Calculated properties

DFT (PBEsol) predicts that trigonal Pb3Sn2Si3 (#156) (remark: doubtful: it includes the strain energy of another functional's geometry) has an E_form of 0.4 eV per atom.

MACE-MPA-0 (machine-learned potential) gives Ta4VCr2N7 (C2/m) a B0 of 230 GPa.

PET-OMAD-S (machine-learned potential) gives trigonal Tl9Sb2AsS9 (#156) (+3% biaxial strain in the (11-20) plane) a strain-induced change in total energy of 5.129 meV per atom and a mean biaxial stress (tension positive) of 0.991 GPa.

DFT (PBE) predicts that monoclinic Sc2GeHfO7 (#8) (-1% biaxial strain in the (001) plane) has a volume of 14 Å^3/atom.